Calculated properties

wurtzite GaN, Ga-site Au, charge 0, spin 1, about Cs symmetry, nucleus: Ga with 4 N at 1.93 to 1.95 Å, 3.34 Å from the atom with the most spin; PBEsol on HSE06 geometries (remark: the ground state is unsure); ⁶⁹Ga quadrupolar coupling constant CQ: 6.34 MHz; spin density integrated over the atom's Voronoi cell: 0.004 electrons